{"formula": "SnAu2Zn", "sg": "Fm-3m", "xc": "vdW-DF-cx", "formation energy from the elements [eV atom⁻¹]": -0.05}
{"formula": "Cr3PtN", "sg": "Pm-3m", "xc": "RPA@r2SCAN", "remark": "not the ground state; doubtful", "formation energy from the elements [eV atom⁻¹]": -0.38}
{"formula": "In4As3Sb", "sg": "Pmm2", "xc": "r2SCAN+SOC", "formation energy from the elements [eV atom⁻¹]": -0.34}
{"formula": "ZnCuSr", "sg": "P4/nmm", "xc": "GGA-PBEsol", "formation energy from the elements [eV atom⁻¹]": -0.10}